r²SCAN predicts that strontium gallate (space group C2, no. 5) (lattice fixed to that of SrAl2O4) (remark: without LO-TO splitting) has a highest Γ-point phonon frequency of 805 cm^-1.

r²SCAN gives ordered Mo0.25W0.75 (space group Immm, no. 71) (-1% biaxial strain parallel to (010)) (remark: without LO-TO splitting) a highest Γ-point phonon frequency of 264 cm^-1.

r²SCAN predicts that ZnMgLi2H6 (space group R3, no. 146) (pressurized to 12 GPa) (remark: without LO-TO splitting) has a highest Γ-point phonon frequency of 1661 cm^-1.

PBEsol gives SnZrY (space group P4/nmm, no. 129) (remark: without LO-TO splitting) a highest Γ-point phonon frequency of 209 cm^-1.